First-principles data

| formula | space group | method | remark | result |
|---|---|---|---|---|
| tetragonal ScHfP2 | P4/mmm | PBEsol | - | orientation-averaged ρλ product 13.03 10⁻¹⁶ Ω m²; basal-plane ρλ 13.26 10⁻¹⁶ Ω m²; c-axis resistivity–mean free path product 12.57 10⁻¹⁶ Ω m²; Poisson's ratio from the Hill-averaged bulk and shear moduli 0.244; polycrystalline longitudinal sound velocity 5.947 km/s; transverse wave speed c_T in a polycrystalline solid 3.462 km/s |
| rhombohedral La2Ru3Pt | R-3m | SevenNet-l3i5 (machine-learned potential) | without LO-TO splitting | top zone-centre optical mode 192 cm⁻¹ |
| HfNbInC | P-3m1 | PBEsol | - | elastic stiffness coefficient c33 273.4 GPa; elastic stiffness coefficient c44 103.1 GPa; Poisson's ratio from the Hill-averaged bulk and shear moduli 0.224; polycrystalline longitudinal sound velocity 5.420 km/s; transverse wave speed c_T in a polycrystalline solid 3.235 km/s; elastic-constant Debye temperature T_D 420.3 K |
| L21 TiRu2Sn | - | HSE06 | - | computed band-gap energy 0.70 eV |